DFT results

Ge-H hydrolysis of Ge(GeH₃)₂(OH)-H by H2O (Ge cluster model, aqueous), in pure water, 3 extra waters treated explicitly, associative pathway other than the most favorable one found; r2SCAN-D4/SMD//B3LYP-D4 (remark: this method missed its lab check; ωB97M-V's barriers for Ge and SiGe are far above those from measured etch rates); free energy of activation ΔG_act (25 °C, max. rise from reactants or any prior minimum): 139.7 kJ mol⁻¹
Ge-H hydrolysis of GeH(GeH₃)F-H by H2O (Ge cluster model, aqueous), competing direct path, no adduct formed, not the lowest path found, 3 extra explicit waters, pure water; PBE0-D3(BJ)/SMD//B3LYP-D4 (remark: this method missed its lab check; ωB97M-V's barriers for Ge and SiGe are far above those from measured etch rates); free energy of activation ΔG_act (25 °C, max. rise from reactants or any prior minimum): 134.2 kJ mol⁻¹
aqueous cleavage of the Ga-O bond of Ga(OH)2(H2O)-OSn(OH)3 (a cluster model of an oxide of In, Ga, Zn or Sn, such as IGZO or ITO) by oxalic acid, with 3 extra explicit water molecules and 1 M etchant, route where the new group first attaches to the metal; PBE0-D3(BJ)/SMD//B3LYP-D4 (remark: this method missed its lab check; the metal has fewer neighbors than in many solids, so may react far more easily than its film; the metal may hold too few waters; ωB97M-V's barriers on metals are below measured ones; forms with a further bridge, which can be much lower, were left out); free energy of activation ΔG_act (25 °C, max. rise from reactants or any prior minimum): 55.6 kJ mol⁻¹; common logarithm of the transition-state theory (TST) rate per bond per second in 1 molar etchant at 25 °C: 3.1
hydrolytic cleavage of the germanium–silicon bond of the SiGe model compound GeH(SiH₃)F-SiH₃ by H2O in an aqueous medium, competing direct path, no adduct formed, not the lowest path found, 3 extra explicit waters, pure water; ωB97M-V/C-PCM//B3LYP-D4 (remark: this method missed its lab check; ωB97M-V's barriers for Ge and SiGe are far above those from measured etch rates); free energy of activation ΔG_act (25 °C, max. rise from reactants or any prior minimum): 178.0 kJ mol⁻¹